LDA gives Ga6AlP2As5 (#160) (uniaxial strain ε = +2% along [0001]) a hole mass (harmonic mean over directions) of 0.113 m_e. Experimentally, unstrained SiC (phase not stated) has a hole mass of 1 m_e (mean value). PBE gives 21R-SiC (R3m) (+1.5% uniaxial strain along [1-100]) a hole mass (harmonic mean over directions) of 0.586 m_e. PBE gives potassium strontium vanadate (#62) (+3% biaxial strain in (100), no Poisson relaxation) (remark: doubtful) a hole mass (harmonic mean over directions) of 2.863 m_e. r2SCAN+SOC predicts that aluminum oxide (#33) (remark: doubtful) has a hole mass (harmonic mean over directions) of 5.080 m_e. PBE+D3(BJ) gives strontium iodide (#225) (+3% biaxial strain parallel to (001)) a hole mass (harmonic mean over directions) of 0.593 m_e, an energy relative to the unstrained cell of 12.77 meV/atom and a mean in-plane stress, positive in tension of 1.574 GPa. SCAN predicts that ordered In1.5Ga0.5O3 (#146) (-2.4% biaxial strain in (0001), no Poisson relaxation) (remark: doubtful) has a hole mass (harmonic mean over directions) of 2.027 m_e. PBEsol gives aluminum selenide (#167) (cell parameters taken from Al2S3) a hole mass (harmonic mean over directions) of 0.445 m_e. PBE predicts that ordered Hf0.25Zr0.75O2 (#115) (-2.4% biaxial strain parallel to (001)) (remark: doubtful) has a hole mass (harmonic mean over directions) of 1.207 m_e. vdW-DF-cx predicts that Pb2ZrSnO6 (#25) (remark: doubtful) has a hole mass (harmonic mean over directions) of 1.753 m_e. PBE gives Ta2O5 (Pmm2) (-3% biaxial strain in the (001) plane) a hole mass (harmonic mean over directions) of 2.004 m_e, an energy relative to the unstrained cell of 26.38 meV/atom and a mean in-plane stress, positive in tension of -10.80 GPa. PBEsol predicts that ordered Cd0.8Hg0.2S (#156) (uniaxial [0001] strain of +1.6%, laterally clamped) has a hole mass (harmonic mean over directions) of 0.242 m_e, an energy relative to the unstrained cell of 1.561 meV/atom and a uniaxial stress, positive in tension of 1.500 GPa. WC predicts that Ba2ZrSnO6 (#123) (uniaxial strain ε = +0.5% along [100]) has a hole mass (harmonic mean over directions) of 1.361 m_e, an energy relative to the unstrained cell of 0.300 meV/atom and a uniaxial stress, positive in tension of 1.304 GPa. PBE predicts that ordered Zr0.25Ti0.75O2 (#10) (+3% biaxial strain parallel to (100)) has a hole mass (harmonic mean over directions) of 2.520 m_e, an energy relative to the unstrained cell of 18.53 meV/atom and a mean in-plane stress, positive in tension of 8.930 GPa. PBE+D3(BJ) gives LiInPI (#160) (at 2 gigapascals) (remark: doubtful) a hole mass (harmonic mean over directions) of 0.410 m_e. PBEsol gives TiSiC2 (P3m1) (remark: doubtful) a hole mass (harmonic mean over directions) of 1.910 m_e. PBE gives SiO2 (Pna21) (+2.25% shear strain between [100] and [010]) (remark: doubtful) a hole mass (harmonic mean over directions) of 2.357 m_e. PBE gives B4N3P (Cm) (+3.6% shear strain between [010] and [100]) a hole mass (harmonic mean over directions) of 0.359 m_e, an energy relative to the unstrained cell of 6.783 meV/atom and a shear stress of 8.091 GPa. PBE+D3(BJ) predicts that PbSiN2 (P3m1) has a hole mass (harmonic mean over directions) of 0.437 m_e. rSCAN predicts that defect chalcopyrite cadmium gallium selenide (#82) (-3% biaxial strain in (001), no Poisson relaxation) has a hole mass (harmonic mean over directions) of 0.320 m_e. r²SCAN predicts that CsCl-type sodium iodide has a hole mass (harmonic mean over directions) of 0.763 m_e. LDA gives Sb4S3Se3 (Pm) (+1% uniaxial strain along [010]) a hole mass (harmonic mean over directions) of 0.879 m_e. LDA predicts that tantalum(V) nitride (#44) has a hole mass (harmonic mean over directions) of 0.484 m_e. r²SCAN predicts that La3NbO7 (Cmcm) (-2.4% uniaxial strain along [100]) has a hole mass (harmonic mean over directions) of 2.319 m_e, an energy relative to the unstrained cell of 4.798 meV/atom and a uniaxial stress, positive in tension of -4.196 GPa. Measurements on Li4SiO4 (P21/m) find a Young's modulus of 138 GPa (ceramic) and a Poisson's ratio of 0.24 (polycrystal, 293 K, 10% porosity). PBEsol gives lithium orthosilicate (#63) a hole mass (harmonic mean over directions) of 2.671 m_e, a shear modulus (Hill average) of 55.84 GPa, a Young's modulus (Hill average) of 140.1 GPa, a Poisson's ratio (Hill average) of 0.254 and a longitudinal speed of sound in a polycrystal of 8.303 km/s. PBE predicts that BaCaTi2O6 (#123) (uniaxial strain ε = -1.6% along [110]) (remark: doubtful) has a hole mass (harmonic mean over directions) of 1.278 m_e. LDA gives In2GaAlO6 (P-6m2) (+1.6% uniaxial strain along [0001]) (remark: doubtful) a hole mass (harmonic mean over directions) of 1.937 m_e. PBE gives Cs2Au2Br5I (#42) a hole mass (harmonic mean over directions) of 0.187 m_e. PBE predicts that TaNbO5 (#26) (+3% biaxial strain parallel to (010)) (remark: doubtful) has a hole mass (harmonic mean over directions) of 5.513 m_e. PBE predicts that ordered Ge0.5Si0.5O2 (#20) has a hole mass (harmonic mean over directions) of 2.671 m_e. mBJ predicts that In3BN4 (Pm) has a hole mass (harmonic mean over directions) of 0.361 m_e. PBEsol gives Y3Au3Sb4 (#220) (-2.4% biaxial strain parallel to (001)) a hole mass (harmonic mean over directions) of 0.848 m_e, an energy relative to the unstrained cell of 14.14 meV/atom and a mean in-plane stress, positive in tension of -4.096 GPa. revPBE predicts that Zn2STe (P3m1) (-2.25% biaxial strain in the (11-20) plane) has a hole mass (harmonic mean over directions) of 0.284 m_e.